{"formula": "InGaZnO4 with an amorphous structure", "case": "Zn atom (bonded to 4 O; 3.80 Å from the defect) at interstitial H (charge -1; as a hydroxyl; nearest metals In at 2.5 Å, In at 2.5 Å, In at 2.6 Å, Zn at 2.9 Å and Ga at 3.1 Å)", "xc": "LAK on r²SCAN geometries", "remark": "such values missed their lab check; a learned potential made the glass; metals trap two of the electrons, and in HSE06 such forms are almost never as stable as charge +1; includes a lasting rearrangement of the glass; the sign means little, as η is near 1", "⁶⁷Zn quadrupolar coupling constant C_Q [MHz]": -26.5}